DFT results

Formula  Symmetry  System  Method  Remark  Result
SrAg2SeTe  P3m1  (11-20) surface, 6.8 Å film  MS0  doubtful: it includes the strain energy of another functional's geometry  specific surface energy 0.4 J/m²
Cd1 O2 Sn1  P1, #1  neutral Sn-site vacancy (site 1 of 3), 24-atom supercell  DD-r2SCANH  -  calculated HOMO-LUMO gap 0.000 eV